formula	symmetry	case	method	computed bandgap [eV]
VPt7(100)	I4/mmm	3.9 Å film	r²SCAN	0.00
Ag5Al3	-	(100) slab, about 9 Å thick ({103} on the underlying tetragonal axes), with Pd for the outermost Ag	PBEsol	0.00